Formula; Space group; Case; Functional; Calculated smallest valence-to-conduction band gap at the same k-point [eV]
BaGe2O5; P-1; -; GGA-PBEsol; 2.364
Tl2CsScF6; I4/m; P = 4 GPa; r²SCAN0; 6.087
potassium bifluoride; I4/mcm; +2.4% biaxial strain parallel to (110); HSE06@PBE; 9.538
GaAl2InO6; R3; [1-100], [0001] shear strain component = +0.75%; r²SCAN; 4.151